DFT results

- SrCrF4 (space group I4/mcm), at 300 K: r2SCAN+U 100 × F_cubic/F_harmonic at classical thermal displacements 21, % of heat-carrying phonon scattering from 4ph processes 16, coherence contribution to lattice thermal conductivity in percent 8
- (H₃O)Al(H₅O₂)F₅·2H₂O (space group Pc, no. 7): r2SCAN+rVV10 and r2SCAN highest longitudinal piezoelectric constant e 0.35 C/m2, magnitude of dh 5.5 pC/N, maximum longitudinal piezoelectric voltage coefficient g33* 141 mV m/N, maximum piezoelectric coupling k² for the thickness mode 2.4 %, largest thickness-shear coupling k² 1.9 %, largest thin-film piezoelectric coefficient e31,f 0.19 C/m2